formula & space group & system & method & result \\
\hline
MgTa$_{2}$Se$_{4}$ & Pnnm, #58 & - & DFT (r2SCAN) & net magnetic moment μ 0.0 μB per atom \\
PaTcGe & P$\bar{6}$2m, #189 & - & DFT (r2SCAN) & net magnetic moment μ 0.0 μB per atom \\
NaAlBiSb$_{3}$ & Pnma, #62 & temperature: 600, bands: hse06, carriers: holes, doping: 19 & perturbation theory (r2SCAN) & clamped-ion permittivity ε$_{∞}$ used for AMSET transport calculations 14.9 \\
MgNb$_{2}$O$_{4}$ & Pnnm, #58 & gap: G0W0, wavelength: 1550, thickness: 500 & DFT (r2SCAN) & calculated Kane energy at the minimum direct band gap 0.00 eV \\
TiVMnFe$_{5}$ & P4/mmm, #123 & - & DFT (r2SCAN) & net magnetic moment μ 1.4 μB per atom \\
trizinc diarsenide & P$\bar{1}$, #2 & temperature: 300 & Boltzmann equation in PET-MAD, on a structure that the potential relaxed and DFT didn't & average phonon linewidth-to-frequency ratio at 300 K from the Boltzmann transport equation with a machine-learned interatomic potential 23.88 % \\
CdZn$_{2}$O$_{3}$ & Cmc2$_{1}$, #36 & - & HSE06+D3 & net magnetic moment μ 0.0 μB per atom \\
Co$_{2}$AlGe$_{2}$ & P3m1, #156 & - & DFT (LDA) & cell volume per atom 13 Å³/atom \\